Calculated properties

| crystal | space group | functional | E_f [eV/atom] | measured |
|---|---|---|---|---|
| orthorhombic molybdenum monoboride | Pnma, no. 62 | SCAN+rVV10 | -0.43 | MoB (phase not stated): formation enthalpy = -88 kJ/mol |